Computed values

diamond(100)-(2×1):H (one H on each dimer atom) with 4.0 HCl/nm² adsorbed, 1.01 nm² surface cell
functional: r2SCAN+rVV10
remark: a rebuilt layer, which a real surface needn't reach; from a provisional projection
mean ICOHP per Cl–H bond, added Cl with 1 H neighbours: -7.55 eV
average Cl–H ICOBI of added Cl atoms coordinated to 1 H: 0.85